Simulation summary

| Compound | Symmetry | System | Theory | Remark | Result |
|---|---|---|---|---|---|
| one Pb atom on a free-standing pristine WSe₂ monolayer with the trigonal prismatic 1H structure | - | - | r2SCAN+rVV10 | this method missed its lab check | binding energy at the most stable site, relative to the free atom (positive = bound) 0.92 eV; relative energy of the permeation transition state (reference: isolated atom) 5.52 eV; energy of the Pb atom at its global minimum site, bulk Pb as reference 2.18 eV; transition-state energy of through-layer migration, bulk lead as reference 8.63 eV |
| an O vacancy with added Cl near the interface of amorphous SiO2 on amorphous InGaZnO4 (model 2) | - | 0.5 Å into the amorphous InGaZnO4 from interface 2 | HSE06 | one site in one model; includes a wider rearrangement of the stack; not checked against measurements | Cl binding energy at fixed charge state q = +1 (free-atom reference, positive = bound) 5.01 eV |
| acetic acid adsorbed on Si0.5Ge0.5(100), with OH on each dimer's Si and H on its Ge, on alternate sides of the row | - | coverage 0.82 per nm², reacted: 1 of its O on 1 Si, 1 of its C on 1 Ge, inserted into a surface bond, and in the surface 1 Ge-Si bond opened | rev-vdW-DF2//r2SCAN+rVV10 | not checked against measurements; one random arrangement of the alloy; other products may be lower | adsorption energy of the reacted state relative to the gas-phase molecule (negative if exothermic) -0.90 eV |
| a free-standing (100) film of 3 cation layers cut from body-centred tetragonal (P42/mnm) ZnO | - | indexed on a 5.5 × 5.5 × 3.3 Å cell, bare | one-shot HSE06 on r2SCAN+rVV10 orbitals and geometries | not checked against measurements; the k-mesh can miss a band edge | electron affinity measured from the bulk EC to the mean of the two surface vacuum levels 4.48 eV |
| noncentrosymmetric orthorhombic Pca2₁ polymorph of ZrO₂ | - | film orientation (111), -2% biaxial strain, lowest unconstrained path located for switching 32 formula units | PBEsol | not checked against measurements | polarisation switching barrier 22.7 meV per formula unit |
| aqueous Si-Ge scission with NH₃ as the etching species (SiH₂(GeH₃)-GeH₃ cluster for SiGe) | - | 3 additional explicit water molecules, 1 M etchant, direct pathway without adduct formation | PBE0-D3(BJ)/SMD//B3LYP-D4 | this method missed its lab check | complexation free energy at 25 °C (reactant complex minus separated reactants) 24.8 kJ/mol; ΔG of the intermediate vs. separated reactants (bond broken, new group bound to the center, 25 °C) 110.9 kJ/mol; free energy of the hydrogen-transfer transition state TS2 with respect to the isolated reactants at 25 °C 120.8 kJ/mol; product-complex free energy at 25 °C, referenced to the free reactants 6.8 kJ/mol |
| beta-Si₃N₄ | P6₃/m, #176 | O_N–Mg_Si, charge +1, spin 1, on the N site with 3 Si at a mean 1.74 Å, about C1 symmetry, nucleus: Si with 4 N at 1.71 to 1.74 Å, 1.74 Å from the atom with the most spin | r2SCAN on HSE06 geometries | - | N↑ − N↓ in the atom's Voronoi cell -0.002 electrons |
| clean C54-TiSi₂(001) | - | Cl atom (bonded to Si; Cl-Si 2.05 Å; one of 2 alike) of intact adsorbed Si2Cl6, at a coverage of 0.64/nm² | r2SCAN on r2SCAN+rVV10 geometries | the thin slab distorts; the surface is metastable, as it has a lower form; partly dissociated, with a bond stretched by over 18%; at best metastable, as a reacted form is lower; a bond of the surface opens | ground-state q_Bader(Cl) -0.72 e; range of initial-state Cl 2p3/2 core-level shifts among like atoms (max − min) 0.13 eV |
| single gas-phase pair of neutral Cr and Ge atoms | - | lowest-energy electronic solution found, vs. two non-interacting atoms | scalar-relativistic Hartree-Fock | not checked against measurements | pair potential V(r) at r = 0.25 Å 8216.9 eV; pair potential V(r) at r = 0.3 Å 5338.1 eV; pair potential V(r) at r = 0.35 Å 3671.5 eV; pair potential V(r) at r = 0.4 Å 2563.3 eV; pair potential V(r) at r = 0.45 Å 1769.4 eV; pair potential V(r) at r = 0.5 Å 1253.2 eV |
| 2H-WS₂ | - | Ru_W defect, chemical potentials referenced to the elemental phases | HSE06 | a lower state may be missing; a hybrid suits this metal reservoir poorly; not checked against measurements | formation energy in the -1 charge state with the Fermi level at the valence band maximum 4.04 eV |
| gas-phase EI fragmentation TaF(OH) + e⁻ → [Ta(OH)]⁺ + F + 2e⁻ | - | - | B2GP-PLYP-D3(BJ)//ωB97X-D3(BJ) | not checked against measurements; a ground state's spin is unsure | 0 K thermochemical threshold energy 13.53 eV |
| gaseous W(CO)5(CNMe) | - | name: pentacarbonyl(methyl isocyanide)tungsten | ωB97X-D3(BJ) | - | zero-point vibrational energy (ZPVE) 2.434 eV |
| amorphous In-Ga-Zn oxide (In:Ga:Zn = 5:1:6) | - | O atom (bonded to 2 In and 1 Ga; to 3 In and 1 Ga without the defect; 1.73 Å from the defect) at interstitial H (charge +1; as a hydroxyl; nearest metals Zn at 2.5 Å, In at 2.6 Å, In at 2.7 Å, In at 3.1 Å and Ga at 3.2 Å) | r2SCAN | not checked against measurements; a learned potential made the glass; without the cell's charged background, about 0.2 eV higher per unit of positive charge; with the core hole its sign may differ | initial-state ΔBE(O 1s) vs. the O mean in the defect-free film 0.09 eV; initial-state contribution to the O 1s binding energy shift, referenced to the same atom with no defect present -0.35 eV |
| hydroxylated HfO₂ (monoclinic) (1̄11), 2.3 terminal + 2.3 bridging OH/nm^2 | - | reaction O-H* + HfI4 → O-HfI3* + HI (first ligand exchange), surface cell area 1.31 nm² | HSE06-D3(BJ)//r2SCAN+rVV10 | r2SCAN+rVV10 missed its lab check on barriers; a higher saddle may lie on the way; a lower path may exist | ΔE‡ measured from the infinitely separated reactants -2.23 eV; reverse activation energy from the adsorbed products 0.57 eV |
| CHCC adsorbed on the Ni(111) surface | - | - | rev-vdW-DF2 | this method missed its lab check | E_f (vs. CH₄(g), H₂(g)) 4.36 eV |
| a free-standing (0001) film of 6 cation layers cut from wurtzite (P63mc) AlN | - | 2×2 cell, with 3 × (NH2⁻ added on the positive face and H⁺ added on the negative face) per 33 Å² cell | r2SCAN+rVV10 | not checked against measurements | surface energy per unit area (mean of both faces, relative to the crystal and free NH3 at 0 K) 0.66 J/m^2; relative energy (bulk P63mc wurtzite plus free NH₃ at 0 K set to zero) 115.0 meV per cation; E_ads per charge pair put on the faces of the bare film by taking up NH₃ (negative if favourable) -4.630 eV |
| gaseous GaMe(OSiMe3) | - | name: methyl(trimethylsiloxo)gallium | ωB97M-V without VV10//ωB97X-D3(BJ) | not checked against measurements | mean electronic polarisability at zero frequency 17.2 Å3 |
| amorphous Al2SiO5 | - | reaction Si-O + NH3 → Si-NH2 + H-O of one molecule with one Si-O bond, at one 1.61 Å bond picked as typical, with the attacked Si bonded to 4 O, and the leaving O to 1 Si and 1 Al at an angle of 150° to the bond | transition-state theory on r2SCAN+rVV10 | not checked against measurements; a learned potential made the glass; other bonds change too; the search is unsure in glasses with a metal; the highest of 2 saddles; the attacked bond doesn't fully break; a higher saddle may lie on the way; no tunnelling or back reaction | log₁₀ of the pseudo-first-order rate constant per bond in s⁻¹, in equilibrium with gas at 1 bar and 400 °C -15.0; log₁₀ of the pseudo-first-order rate constant per bond in s⁻¹, in equilibrium with gas at 1 bar and 900 °C -6.7 |
| gaseous Mg(SH)2⁻ | - | doublet, anion of: bis(sulfanyl)magnesium | ωB97X-D3(BJ) | - | Mg Hirshfeld charge -0.02 e; Hirshfeld charge per sulfanyl ligand -0.49 e; Hirshfeld spin population ρ_spin(Mg) 0.85; Hirshfeld spin population on each sulfanyl ligand 0.08 |
| Cu(111) with a terrace Br coverage of 4.6 nm⁻² | - | etch step *CuBr + *Br → CuBr2(g) (the Cu is an adatom, and takes Br from the terrace), surface unit cell of 0.88 nm² | rev-vdW-DF2//r2SCAN+rVV10 | not checked against measurements; the saddle may be that of another motion | forward activation energy 0.09 eV; reverse activation energy from the adsorbed products 0.46 eV |
| the reaction SiH3OH* → SiH3* + OH* on Mo(321) | - | - | optB88-vdW//rev-vdW-DF2 | the same calculation in rev-vdW-DF2 missed its lab check; it probably has a faster way to split | activation energy from the adsorbed reactant 0.27 eV; saddle-point energy with respect to the gaseous reactant -1.98 eV |
| TS2 for NH₃-assisted Si–N hydrolysis of SiF₃-NHSiH₃ (Si3N4 cluster model) in water | - | 3 further explicit waters, etchant at 1 mol/L, associative path; at this point: 2 H transfers | ωB97M-V/SMD//B3LYP-D4 | - | Wiberg index of the scissile Si–N bond to the leaving group 0.78; IAO partial charge of the central Si 1.97 e; leaving N atom charge (IAO) -1.20 e |
| cleavage of hydrogen from surface-bound CH₃CCH, with CH₂CCH and H both staying adsorbed, on θ-CuAl₂(001) terminated by aluminum | - | - | r2SCAN+rVV10//rev-vdW-DF2 | not checked against measurements | surface reaction energy ΔE, each adsorbate in its own cell 0.37 eV |
| dried amorphous SiO₂ surface with strained, exposed Si and a free OH density of 1.4 nm⁻² | - | C atom (bonded to 3 H and C) of intact adsorbed EtSH, at a coverage of 0.69/nm² | r2SCAN ΔSCF on r2SCAN+rVV10 geometries | not checked against measurements; one small patch, and a learned potential made the glass; the surface is metastable, as it has a lower form; at best metastable, as a reacted form is lower | C 1s core-level shift (CLS) with respect to carbon bonded to 3 H and one C in the free ethanethiol molecule 0.44 eV; initial-state part of the C 1s shift (relative to C bonded to 3 H and C in gaseous EtSH) 1.30 eV; final-state (screening) part of the C 1s shift (relative to C bonded to 3 H and C in gaseous EtSH) -0.86 eV |